{"compound": "ZrSiO4", "space_group": "I41/amd", "system": "Ru interstitial defect", "method": "DFT (r2SCAN)", "Bader charge on Ru for defect charge state q = +5 [e]": 2.01, "Bader charge on Ru for defect charge state q = +4 [e]": 1.74, "Bader charge on Ru for defect charge state q = +3 [e]": 1.42, "Bader charge on Ru for defect charge state q = +2 [e]": 1.05, "Bader charge on Ru for defect charge state q = +1 [e]": 0.64, "Bader charge on Ru for defect charge state q = 0 [e]": 0.07}
{"compound": "WO3", "space_group": "P21/c", "system": "Ru interstitial defect", "method": "DFT (r2SCAN)", "Bader charge on Ru for defect charge state q = +6 [e]": 2.25, "Bader charge on Ru for defect charge state q = +5 [e]": 2.12, "Bader charge on Ru for defect charge state q = +4 [e]": 1.89, "Bader charge on Ru for defect charge state q = +3 [e]": 1.61, "Bader charge on Ru for defect charge state q = +2 [e]": 1.32}